DFT results

- MgZn4SeTe4 [Imm2], -1.2% [001] uniaxial strain: PBEsol (remark: without LO-TO splitting) ω_max(Γ) 301 1/cm
- InAl3P3Sb [P3m1]: HSE06 calculated E_gap 1.05 eV
- Hf4RhIn [P4/mmm]: vdW-DF3-opt2 mean density of states in a window of roughly ±0.2 eV centred on E_F 0.690 states/eV per atom
- Pd6CuAu2Zn3 [Cmmm], external pressure of 5 GPa: PET-OMat-S (machine-learned potential) (remark: without LO-TO splitting) ω_max(Γ) 225 1/cm
- MgLaCuP2 [P3m1]: WC m_h* (harmonic average over directions) 0.390 mₑ
- Ba2RuBO6 [Fm-3m]: r²SCAN (remark: not the ground state; without LO-TO splitting) ω_max(Γ) 629 1/cm
- PdAg [Fddd]: r²SCAN mean density of states in a window of roughly ±0.4 eV centred on E_F 0.441 states/eV per atom
- LaCoNiP2 [I-4m2], (001) plane strained biaxially by -1%: LDA calculated E_gap 0.00 eV
- PbCd4S3Se2 [C2/m]: PET-MAD-S 1.6 (machine-learned potential) bulk elastic modulus 66 GPa
- BaPdZn2Al [Imm2], external pressure of 2 GPa: rev-vdW-DF2 mean density of states in a window of roughly ±0.2 eV centred on E_F 0.517 states/eV per atom
- BaPtAs2O8 [C2/m]: r2SCAN+D3(BJ)-ATM relative permittivity ε_r (electronic contribution, averaged over directions) 3.802, orientationally averaged refractive index in the long-wavelength limit 1.950
- Al2NP [P3m1], (0001) plane strained biaxially by +0.5%: BLYP mean atomic volume 16.2 A^3/atom